First-principles data

| formula | symmetry | case | functional | result |
|---|---|---|---|---|
| bixbyite In2O3 | - | P-for-In substitution, indium site of C2 point symmetry, defect with charge +2 e | r²SCAN | radial distance R of the 2 nearest O atoms from P 1.55 Å; force constant k of the P–O stretch (2 nearest O atoms) 26.4 eV/Å²; distance from P to each of its 3rd to 4th closest O neighbors 1.58 Å; spring constant for stretching between phosphorus and the 3rd to 4th closest oxygen atoms 20.9 eV/Å²; interatomic distance r between P and its 5th–6th closest O atoms 2.84 Å; k_stretch(P–O) for the 5th–6th nearest O -1.8 eV/Å² |
| corundum-type Ga2O3 | - | P-for-Ga substitution, zero net charge | r²SCAN | radial distance R of the 3 nearest O atoms from P 1.69 Å; force constant k of the P–O stretch (3 nearest O atoms) 9.3 eV/Å²; interatomic distance r between P and its 4th–6th closest O atoms 2.54 Å; k_stretch(P–O) for the 4th–6th nearest O 1.2 eV/Å² |
| α-Al2O3 | R-3c | P on Al's site, charge +2 | GGA-PBEsol | radial distance R of the 3 nearest O atoms from P 1.70 Å; force constant k of the P–O stretch (3 nearest O atoms) 7.8 eV/Å²; interatomic distance r between P and its 4th–6th closest O atoms 1.81 Å; k_stretch(P–O) for the 4th–6th nearest O 1.1 eV/Å² |
| m-HfO2 | - | P-for-O substitution, O_3c site, defect charge +5, P relaxed to an interstitial-like position next to the vacated site | HSE | minimum phosphorus–oxygen separation within the combined coordination environment of P and its starting site 1.56 Å; P–O bond-stretching force constant (closest O atom among the neighbours of P and of its original site) 29.9 eV/Å²; interatomic distance from P to its 2nd nearest O among the neighbours of P and of its original site 1.58 Å; spring constant for stretching between phosphorus and the 2nd closest oxygen atom adjacent to it or to its initial position 28.1 eV/Å²; interatomic distance from P to its 3rd nearest O among the neighbours of P and of its original site 1.62 Å; P–O stretching force constant for the 3rd nearest O among the neighbors of P and of its initial site 21.4 eV/Å² |
| rhombohedral GaInO4Zn | R3m, no. 160 | P-for-Ga substitution, ordered model, q = +2 | r²SCAN | radial distance R of the 3 nearest O atoms from P 1.60 Å; force constant k of the P–O stretch (3 nearest O atoms) 17.5 eV/Å²; d(P–O) for the 4th nearest O atom 1.73 Å; bond-stretching force constant k between P and its 4th closest O atom 2.3 eV/Å²; d(P–O) for the 5th nearest O atom 1.83 Å; bond-stretching force constant k between P and its 5th closest O atom -1.9 eV/Å² |
| MgO | Fm-3m | P on Mg's site, charge +3 | GGA-PBEsol | radial distance R of the 6 nearest O atoms from P 1.77 Å; force constant k of the P–O stretch (6 nearest O atoms) 2.7 eV/Å² |